PBEsol+DMFT gives monoclinic AlMn3Te6 (space group Pm, no. 6) a largest persistent d-electron local moment in the paramagnet of 3.558 μB and a max. d-shell μ_inst of 3.712 μB.

PBEsol predicts that orthorhombic Ag2MgS4Sn (space group Ama2, no. 40) has a formation energy of -0.54 eV/atom.

SCAN gives K2CdGeTe4 (space group I-42m) a calculated direct gap Eg,dir of 1.006 eV.

MS-B86bl predicts that tetragonal Al6MgSc (space group P4/mmm, no. 123) ((001) in-plane biaxial strain of +1%) (remark: doubtful) has a strain energy of 2.575 meV/atom.